crystal & space group & system & theory & remark & result & experimental value \\
\hline
MnW3Fe2B4 & Amm2 & - & DFT (PBEsol) & - & heat of formation -0.4 eV atom⁻¹ & - \\
MnCo5Ga4 (110) surface & P4/mmm & 8.0 Å thick & DFT (r2SCAN) & doubtful & work function 4.8 eV & - \\
MnPdTe2 & R3m & freestanding sheet, 1L & DFT (r2SCAN) & doubtful & work function 5.0 eV & - \\
ordered Mo0.25W0.75Pt2 & C2/m & - & DFT (r2SCAN) & - & theoretical density 20.09 g/cm^3; mean NN distance 2.730 Å; cell length a 9.210 Å; b 8.309 Å; c lattice constant 4.836 Å; β angle of the conventional unit cell 99.53 deg & - \\
HfNbN2 & P-6m2 & - & hybrid DFT (HSE06) & - & N(E) within ~0.4 eV of EF 0.231 states/eV per atom & - \\
V7Pt & I4/mmm & - & DFT (r2SCAN) & - & heat of formation -0.3 eV atom⁻¹ & - \\
ordered AlP0.5As0.5 & P3m1 & neutral arsenic-site vacancy (site 4 of 4), 64-atom cell, chemical potentials of the pure elements & r2SCAN+D4 & - & formation enthalpy 4.5 eV & - \\
Cs2NiBr5 & I4mm & (100) surface, 7.5 Å film & hybrid DFT (HSE06) & - & ionization energy 6.8 eV & - \\
CaGa2As2 & P63/mmc & Bi substituting for As, 25% Bi & PBEsol+D3(BJ) & - & calculated gap between the highest occupied and lowest unoccupied levels 0.000 eV & - \\
Ta2Mo & C2/m & - & DFT (r2SCAN) & - & N(E) within ~0.2 eV of EF 0.806 states/eV per atom & - \\
Ru3Pt2Ag & Cm & - & hybrid DFT (HSE06) & - & N(E) within ~0.2 eV of EF 0.746 states/eV per atom & - \\
ZrSnTe2S2 & - & sheet & DFT (r2SCAN) & doubtful: the cell and its end members may not have kept one structure & mixing energy relative to isostructural ZrSnTe4 and ZrSnS4 sheets 54.20 meV/atom & - \\
SrZrO3 & Pnma & Mo substituting for Zr, 25% Mo & SCAN & - & calculated width of the largest electronic gap close to EF 1.960 eV; calculated gap between the highest occupied and lowest unoccupied levels 0.000 eV & - \\
fergusonite YNbO4 & C2/c & Zn substituting for Nb, 1 in 4 & DD-r2SCANH & - & calculated width of the largest electronic gap close to EF 2.318 eV; calculated gap between the highest occupied and lowest unoccupied levels 1.297 eV; net magnetic moment of the simulation cell (spin only) 3 Bohr magnetons; maximum local spin moment 0.769 Bohr magnetons & undoped YNbO4 (C2/c): band gap 4.1 eV \\
BaSr2Zn4 (100) surface & Immm & 11.0 Å thick & DFT (PBEsol) & - & calculated band gap Eg 0.0 eV & - \\
Ba2Zn2O2SeTe (11-20) surface & P3m1 & 10.5 Å thick & DFT (LDA) & doubtful: it includes the strain energy of another functional's geometry & surface energy σ 0.6 J/m2 & - \\
Pt5Al (10-10) surface & P-62m & 4.1 Å thick & PET-OMat-S (machine-learned potential) & - & surface energy σ 1.8 J/m2 & - \\
AlSiP3 & Pnma & (001) surface, 12.1 Å film & DFT (LDA) & - & conduction band minimum below the vacuum level 4.9 eV & - \\
B5N3As2 & Cm & tellurium atom occupying an arsenic lattice site (site 1 of 2), on 1 of 6 sublattice sites & DFT (PBEsol) & - & energy of substitution 4.0 eV & - \\
PdAu2 (10-11) surface & R-3m & 6.1 Å thick & r2SCAN+SOC & - & calculated band gap Eg 0.0 eV & - \\
Ag3Au2In & P1 & - & SevenNet-l3i5 (machine-learned potential) & - & bulk modulus B 95 GPa & - \\
ZnTiSiO5 & Cc & bismuth atom occupying a silicon lattice site, on 1 of 4 sublattice sites & hybrid DFT (HSE06) & - & calculated width of the largest electronic gap close to EF 1.961 eV; calculated gap between the highest occupied and lowest unoccupied levels 1.357 eV; net magnetic moment of the simulation cell (spin only) 1 Bohr magnetons; maximum local spin moment 0.214 Bohr magnetons & - \\
Sr2Bi2O2Se3 (010) surface & C2/m & 8.1 Å thick & DFT (r2SCAN) & - & surface energy σ 0.6 J/m2 & - \\
Fr2PtI6 & - & (111) thin film, ≈13-Å-thick layer, indices in the ordered crystal's lattice basis & hybrid DFT (HSE06) & - & ionization energy 6.0 eV & - \\
Y8SbAs3Te4 & R-3m & neutral tellurium-site vacancy (site 1 of 2), 32-atom supercell & r2SCAN+SOC & - & N(E) within ~0.4 eV of EF 0.394 states/eV per atom & - \\
In2AlPAs2 & Pm & - & TPSSh & - & median energy of optical transitions 4.625 eV & - \\
Rh3Ga4 & R-3m & Ir substituting for Rh (14-fold site), 1 in 12 & WC & doubtful: it includes the strain energy of another functional's geometry & energy of substitution 0.6 eV & - \\
NaSe & P63/mmc & - & DFT (r2SCAN) & - & V/N 25 Å3/atom & - \\
K3NaFeCl6 & R-3c & strontium atom occupying a potassium lattice site, on 1 of 12 sublattice sites & sX-LDA & - & net magnetic moment of the simulation cell (spin only) 17 Bohr magnetons; maximum local spin moment 3.839 Bohr magnetons & - \\
MgAg2TiSe4 & I-4 & (100) surface, 14.8 Å film & optB86b-vdW & - & ionization energy 6.1 eV & - \\
Ba5LaO6 & C2/m & neutral Ba vacancy (site 3 of 3), 36-atom cell, from the pure elements & hybrid DFT (HSE06) & doubtful: it includes the strain energy of another functional's geometry & formation enthalpy 0.6 eV & - \\
NaAlP2Se6 & - & neutral Na vacancy in a sheet, 40-atom cell, from the pure elements & SevenNet-0 (machine-learned potential) & - & formation enthalpy 2.1 eV & - \\